Computed values

Formula & System & Method & Remark & Result \\
\hline
SiOCH, modeled as methylated amorphous SiO₂ with 2.8 Si-CH₃ and 1.4 OH per nm² & reaction O-H* + benzaldehyde → O-(benzaldehyde·H)*, 1.45 nm² supercell & r2SCAN+rVV10 & one patch of a glass that a learned potential made; the slab may have a lower form & Bader charge of the reacting H atom at the transition state 0.66 e; Bader charge of the reacting C atom at the transition state 0.85 e \\
(0001) surface of β-Si₃N₄ covered with NH₂ (6.0 nm⁻²) and NH (6.0 nm⁻²) & reaction N-H* + SiH3(NMe2) → N-SiH3* + HNMe2 (first ligand exchange), 1.50 nm² supercell & r2SCAN+rVV10 & charges from the smooth valence density & Bader charge of the reacting H atom at the transition state 0.50 e; Bader charge of the reacting Si atom at the transition state 2.76 e \\
a-TiO₂ with a surface OH coverage of 4.1 per nm² & reaction O-H* + Hf(MeCp)2Me(OMe) → O-Hf(MeCp)2(OMe)* + CH4 (Hf(MeCp)2Me(OMe) = methoxo(methyl)bis(methylcyclopentadienyl)hafnium), 1.46 nm² supercell & r2SCAN+rVV10 & one patch of a glass that a learned potential made & Bader charge of the reacting H atom at the transition state 0.54 e; Bader charge of the reacting Hf atom at the transition state 2.30 e; Bader charge of the reacting C atom at the transition state -0.46 e \\
uncovered monoclinic HfO₂ (001) & etch step *OH + *OH → *O + H2O(g) (H2O forming from OH and a neighbouring OH; once the site has reacted with 2 HF), 1.06 nm² surface cell & r2SCAN+rVV10 & the surface is metastable, as it has a lower form & Bader charge of the reacting H atom at the transition state 0.66 e \\